Computed values

1. gaseous ZrCl(NMe2), name: chloro(dimethylamido)zirconium: CCSD(T)//ωB97X-D3(BJ) (remark: not checked against measurements; a ground state's spin is unsure) vertical ionization energy 6.46 eV, adiabatic ionization energy 6.15 eV, vertical electron affinity 0.90 eV, adiabatic electron affinity 1.00 eV
2. gaseous MoCl5(NHtBu), name: (tert-butylamido)pentachloromolybdenum: r²SCAN-D4//ωB97X-D3(BJ) (remark: not checked against measurements; the neutral has a lower form) vertical ionization energy 9.39 eV, vertical electron affinity 3.51 eV, adiabatic electron affinity (the anion is in loosely held pieces) 4.51 eV
3. gaseous ZrHCl2, name: dichlorohydridozirconium: PBE0-D3(BJ)//ωB97X-D3(BJ) (remark: not checked against measurements) vertical ionization energy 8.00 eV, adiabatic ionization energy 7.61 eV, vertical electron affinity 1.08 eV
4. gaseous N2H2, name: diazene: ωB97M-V//ωB97X-D3(BJ) vertical ionization energy 10.24 eV, adiabatic ionization energy 9.53 eV
5. gaseous BH(OMe)2, name: dimethoxyborane: ωB97M-V//ωB97X-D3(BJ) (remark: not checked against measurements) vertical ionization energy 10.69 eV, adiabatic ionization energy 10.23 eV
6. gaseous SeH(NH2), name: amidohydridoselenium: ωB97M-V//ωB97X-D3(BJ) (remark: not checked against measurements) vertical ionization energy 9.29 eV, adiabatic ionization energy 8.38 eV, adiabatic electron affinity (the anion is in loosely held pieces) 0.13 eV, anion vertical detachment energy (the anion is in loosely held pieces) 2.49 eV
7. gaseous CuCl(OH), name: chloro(hydroxo)copper: r²SCAN-D4//ωB97X-D3(BJ) (remark: not checked against measurements) vertical ionization energy 10.43 eV
8. gaseous GaCl(NH3), name: amminechlorogallium: CCSD(T)//ωB97X-D3(BJ) (remark: not checked against measurements) vertical ionization energy 8.87 eV, adiabatic ionization energy 8.14 eV
9. gaseous In(iPr)2, name: diisopropylindium: PBE0-D3(BJ)//ωB97X-D3(BJ) (remark: not checked against measurements) vertical ionization energy 6.34 eV, adiabatic ionization energy 5.53 eV, vertical electron affinity 0.81 eV, adiabatic electron affinity 1.27 eV, anion vertical detachment energy 1.46 eV
10. gaseous RuCl2Br2, name: dibromodichlororuthenium: ωB97M-V//ωB97X-D3(BJ) (remark: not checked against measurements) vertical ionization energy 9.55 eV, adiabatic ionization energy 9.50 eV, vertical electron affinity 3.13 eV, adiabatic electron affinity 4.15 eV, anion vertical detachment energy 4.94 eV
11. gaseous BF(NH3), name: amminefluoroboron: CCSD(T)//ωB97X-D3(BJ) (remark: not checked against measurements) vertical ionization energy 9.82 eV, adiabatic ionization energy 7.25 eV
12. gaseous B2H6, name: diborane: B2GP-PLYP-D3(BJ)//ωB97X-D3(BJ) vertical ionization energy 12.03 eV, adiabatic ionization energy 11.12 eV
13. gaseous SiHF2I, name: difluoroiodosilane: CCSD(T)//ωB97X-D3(BJ) vertical ionization energy 10.43 eV, adiabatic ionization energy 10.00 eV
14. gaseous In(MeCp)Me, name: methyl(methylcyclopentadienyl)indium: B2GP-PLYP-D3(BJ)//ωB97X-D3(BJ) (remark: not checked against measurements) vertical ionization energy 6.39 eV, adiabatic ionization energy 5.73 eV, vertical electron affinity 1.00 eV, adiabatic electron affinity (the anion is rearranged) 1.78 eV, anion vertical detachment energy (the anion is rearranged) 2.39 eV
15. gaseous SnMeCl3, name: trichloro(methyl)tin: PBE0-D3(BJ)//ωB97X-D3(BJ) (remark: not checked against measurements) vertical ionization energy 10.86 eV, adiabatic ionization energy 10.32 eV, vertical electron affinity 0.43 eV, adiabatic electron affinity 1.79 eV, anion vertical detachment energy 3.14 eV
16. gaseous RhCl2(OH), name: dichloro(hydroxo)rhodium: CCSD(T)//ωB97X-D3(BJ) (remark: not checked against measurements; a ground state's spin is unsure) vertical ionization energy 9.77 eV, adiabatic ionization energy 9.77 eV, vertical electron affinity 2.45 eV, adiabatic electron affinity 3.57 eV
17. gaseous AsF2, name: arsenic difluoride: CCSD(T)//ωB97X-D3(BJ) (remark: not checked against measurements) vertical ionization energy 9.21 eV, adiabatic ionization energy 9.02 eV, vertical electron affinity 0.95 eV, adiabatic electron affinity 1.15 eV, anion vertical detachment energy 1.34 eV
18. gaseous Mg(O2CH)2, name: bis(formato)magnesium: B2GP-PLYP-D3(BJ)//ωB97X-D3(BJ) (remark: not checked against measurements) vertical ionization energy 11.59 eV, adiabatic ionization energy (the cation is rearranged) 10.54 eV
19. gaseous IrOBr4, name: tetrabromooxoiridium: CCSD(T)//ωB97X-D3(BJ) (remark: not checked against measurements; lacks the spin-orbit correction) vertical ionization energy 9.72 eV
20. gaseous HfCl2(OMe)2, name: dichlorodimethoxohafnium: B2GP-PLYP-D3(BJ)//ωB97X-D3(BJ) (remark: not checked against measurements) vertical ionization energy 10.67 eV, adiabatic ionization energy 10.18 eV, adiabatic electron affinity 0.05 eV, anion vertical detachment energy 1.84 eV
21. gaseous Pd(acac), name: (acetylacetonato)palladium: ωB97M-V//ωB97X-D3(BJ) (remark: not checked against measurements; spin-contaminated) vertical ionization energy 8.07 eV
22. gaseous BCl2(PH3), name: dichloro(phosphine)boron: B2GP-PLYP-D3(BJ)//ωB97X-D3(BJ) (remark: not checked against measurements) vertical ionization energy 6.54 eV, adiabatic ionization energy 6.07 eV, vertical electron affinity 0.16 eV, adiabatic electron affinity 0.84 eV
23. gaseous GeH, name: germylidyne radical: r²SCAN-D4//ωB97X-D3(BJ) (remark: not checked against measurements) vertical ionization energy 7.99 eV, adiabatic ionization energy 7.99 eV, vertical electron affinity 1.33 eV, adiabatic electron affinity 1.35 eV, anion vertical detachment energy 1.34 eV
24. gaseous SeH(SiH3), name: hydrido(silyl)selenium: r²SCAN-D4//ωB97X-D3(BJ) (remark: not checked against measurements) vertical ionization energy 9.32 eV, adiabatic ionization energy 9.12 eV
25. gaseous PH2(SH), name: (sulfanyl)phosphine: r²SCAN-D4//ωB97X-D3(BJ) (remark: not checked against measurements) vertical ionization energy 9.75 eV, adiabatic ionization energy 8.87 eV, adiabatic electron affinity 0.23 eV, anion vertical detachment energy 1.53 eV
26. gaseous HfF4(PH3), name: tetrafluoro(phosphine)hafnium: PBE0-D3(BJ)//ωB97X-D3(BJ) (remark: not checked against measurements) vertical ionization energy 11.45 eV, adiabatic ionization energy (the cation is in loosely held pieces) 9.67 eV, adiabatic electron affinity 0.34 eV, anion vertical detachment energy 1.44 eV
27. gaseous SiF2Br2, name: dibromodifluorosilane: B2GP-PLYP-D3(BJ)//ωB97X-D3(BJ) vertical ionization energy 11.29 eV, adiabatic ionization energy 10.90 eV
28. gaseous GaBr2, name: gallium dibromide: r²SCAN-D4//ωB97X-D3(BJ) (remark: not checked against measurements) vertical ionization energy 8.96 eV, adiabatic ionization energy 7.94 eV, vertical electron affinity 2.36 eV, adiabatic electron affinity 2.99 eV, anion vertical detachment energy 3.49 eV
29. gaseous Zr(OiPr)3, name: triisopropoxozirconium: B2GP-PLYP-D3(BJ)//ωB97X-D3(BJ) (remark: not checked against measurements) vertical ionization energy 5.79 eV, adiabatic ionization energy 5.55 eV, vertical electron affinity 0.24 eV, adiabatic electron affinity 0.29 eV, anion vertical detachment energy 0.32 eV
30. gaseous GeCl2(NMe2), name: dichloro(dimethylamido)germanium: r²SCAN-D4//ωB97X-D3(BJ) (remark: not checked against measurements) vertical ionization energy 8.11 eV, adiabatic ionization energy 7.50 eV, vertical electron affinity 1.92 eV, adiabatic electron affinity 2.85 eV, anion vertical detachment energy 3.54 eV
31. gaseous CuCl(CNMe), name: chloro(methyl isocyanide)copper: B2GP-PLYP-D3(BJ)//ωB97X-D3(BJ) (remark: not checked against measurements; the double hybrid and the other functionals disagree; an electronic state is unsure) vertical ionization energy 9.89 eV, adiabatic ionization energy 9.91 eV
32. gaseous B(CH2SiMe3)Cl2, name: dichloro(trimethylsilylmethyl)borane: B2GP-PLYP-D3(BJ)//ωB97X-D3(BJ) vertical ionization energy 10.40 eV, adiabatic ionization energy 9.48 eV